Simulation summary

At the SCAN+rVV10 level, Li2 Mg1 S1 Se3 Si1 in #8 shows a formation energy of -1.2 eV/atom. At the vdW-DF-C09 level, NbIrIn in P-62m shows a density of states within about 0.2 eV of the Fermi level of 0.433 states/eV per atom. According to BEEF-vdW, Al3 Sc2 Zn1 in #166 has a density of states within about 0.2 eV of the Fermi level of 0.755 states/eV per atom. At the HISS level, BaSrAgBi in F-43m (remark: doubtful: the gap is so narrow that the bands may be inverted) shows an electron effective mass of 0.13 m_e.